First-principles data

* WCl5/m-HfO2(-111) (clean surface), adsorbed as the whole molecule, 0.76 per square nanometre: HSE06-D3//r2SCAN+rVV10 (remark: not checked against measurements) adsorption energy (negative if bound) -3.99 eV
* a-InGaZnO (In:Ga:Zn = 1:3:2), Ga atom (bonded to 4 O; 3.46 Å from the defect) at an O vacancy (charge 0; the missing O was bonded to 3 Ga; nearest metals Ga at 1.4 Å, Ga at 1.7 Å, Ga at 2.1 Å, Ga at 3.5 Å and Ga at 3.5 Å): LAK on r2SCAN geometries (remark: such values missed their lab check; a learned potential made the glass) quadrupole coupling C_Q of ⁷¹Ga -14.9 MHz
* clean NiSi(010) (Pnma setting, b the shortest axis), C atom (bonded to 3 H and S) of intact adsorbed MeSH, 0.89 nm⁻² coverage: PBEsol ΔSCF on r2SCAN+rVV10 geometries (remark: its lab check passed, but had no case like this; the thin slab distorts; the surface is metastable, as it has a lower form; at best metastable, as a reacted form is lower) core-level C 1s binding energy (from the Fermi level, calibrated to one measured line) 285.39 eV
* gaseous ScCl2(OMe)⁻, doublet, anion of: dichloro(methoxo)scandium: ωB97X-D3(BJ) Hirshfeld charge on the Sc atom 0.22 e, Hirshfeld charge on each Cl atom -0.42 e, Hirshfeld charge on the methoxo ligand -0.39 e, Hirshfeld spin population on the Sc atom 0.94, Hirshfeld spin population on each Cl atom 0.02, Hirshfeld spin population on the methoxo ligand 0.03
* the reaction CH3OH* + O* → CH3O* + OH* on Ru(10-15): r2SCAN+rVV10//rev-vdW-DF2 (remark: the same calculation in rev-vdW-DF2 missed its lab check; the barrier may be too low, as DFT didn't follow the whole path) activation barrier from the separately adsorbed reactants 0.48 eV
* first transition state in the aqueous cleavage of the Si-N bond of Si(OSiH3)2(OH)-NHSiH3 (a cluster model of silicon oxynitride) by H3PO4, 3 further explicit waters, etchant at 1 mol/L, associative path; at this point: Si-O forms: ωB97M-V/SMD//B3LYP-D4 Si-N Wiberg bond order (bond to the leaving group) 0.53, intrinsic atomic orbital charge on the central Si 1.88 e, intrinsic atomic orbital charge on the leaving N -0.95 e, Si-O Wiberg bond order (forming bond) 0.16
* (114)[1-10] symmetric tilt GB in C11b-structure MoSi2: LAK + Landauer transport (remark: the same calculation in r2SCAN missed its lab check on pure metals' clean boundaries; sensitive to the cell, as the crystal has few channels) specific resistance 7.93 fΩ m², mean electron reflection probability 48.8 %, Landauer conductance per area 0.06154 ×10¹⁵ S/m²
* CI3 + Cl⁺ + 2e⁻ channel in the electron ionization of gas-phase CClI3: PBE0-D3(BJ)//ωB97X-D3(BJ) thermochemical threshold energy at 0 K 15.68 eV
* the reaction Rh(Me-amd)(CO)2(g) + 13/2 H2O2(g) → Rh(s) + 4 CO2(g) + 2 HCN(g) + 3 H2(g) + 7 H2O(g), Me-amd: N,N'-dimethylacetamidinate: ωB97M(2) with measured sublimation enthalpies (remark: the same calculation in ωB97M-V missed its lab check) reaction enthalpy at 298 K -19.43 eV
* the gas-phase dissociation ZrF2(OH) → ZrF2 + OH: B2GP-PLYP-D3(BJ)//ωB97X-D3(BJ) (remark: not checked against measurements; a ground state's spin is unsure) bond dissociation energy at 0 K 5.79 eV
* O-terminated TiN(111) (1 ML of O on the sites of the next N layer, with H on one third of the O atoms), C atom (in C7H18NSi, which has no bond to the surface; bonded to 2 H and 2 C; one of 2 alike) of reacted trimethyl(pyrrolidino)silane (turned into C7H18NSi (with H from the slab, with no bond to the surface)), 1.08 nm⁻² coverage: RPBE ΔSCF on r2SCAN+rVV10 geometries (remark: its lab check passed, but had no case like this; an idealized termination; other products may be lower; the hole is probably overscreened in this small cell; a charge-transfer final state, so the main line may lie higher) core-level C 1s binding energy (from the Fermi level, calibrated to one measured line) 286.46 eV
* amorphous InGaZnO4 of low density (5.53 g/cm³), Zn atom (bonded to 4 O; 3.30 Å from the defect) at an O vacancy holding two H (charge 0; as two H on metals; the missing O was bonded to 3 In and 1 Ga; nearest metals Ga at 1.9 Å, In at 2.3 Å, In at 2.4 Å, In at 2.8 Å and In at 3.6 Å): DFT-r2SCAN (remark: such values missed their lab check; a learned potential made the glass; includes a lasting rearrangement of the glass) quadrupole coupling C_Q of ⁶⁷Zn -20.9 MHz, field-gradient asymmetry η 0.51
* α-Al2O3 [R-3c], Mg on Al's site, charge -1, no free-carrier scattering, 1e20 defects/cm³, 300 K, relaxation-time approximation: PBEsol (partly with r2SCAN force constants) + T-matrix and Boltzmann transport (remark: the same calculation in r2SCAN missed its lab check on dopants that give free carriers; the defect's scattering is probably a little low) phonon frequency (below which 50% of the heat is carried) 4.8 THz, phonon mean free path (below which 50% of the heat is carried) 51 nm
* (2×1)-reconstructed Si(100) carrying one H on every dimer atom, etch step (*Ge)2(*GeH)SiF + HF(g) + H2O(g) → (*Ge)(*GeH)SiF2 + *GeH + H2O(g) (HF breaking the Si-Ge back bond, with H2O as the proton's relay; Ge in place of three of the site's Si neighbours), 1.18 nm² slab cell: ωB97M-V//r2SCAN+rVV10 (remark: r2SCAN+rVV10 missed its lab check on barriers; a higher saddle may lie on the way; the saddle covers only a later part of the step; the saddle covers only part of the step) reverse barrier (from the adsorbed products) 1.51 eV
* the aqueous oxidation of the Ge-Ge bond of Ge(GeH3)2F-GeH3 (a cluster model of germanium) by peracetic acid, 3 further explicit waters, etchant at 1 mol/L, one-step oxidation: LC-ωPBE-D3(BJ)/SMD//B3LYP-D4 (remark: this method missed its lab check) Gibbs energy of the reactant complex relative to the separated reactants (25 °C) 19.2 kJ/mol, Gibbs energy of the transition state relative to the separated reactants (3 Ge-O bonds form, Ge-Ge breaks, O-O breaks and H transfer, 25 °C) 148.4 kJ/mol, Gibbs energy of the product complex relative to the separated reactants (25 °C) -357.5 kJ/mol
* W in place of one Al atom 4.2 Å below the Al/Ru-terminated RuAl(110) surface: rev-vdW-DF2 (remark: this method missed its lab check on pure metals) substitution energy (W taken from solid W, Al returned to solid Al) 0.31 eV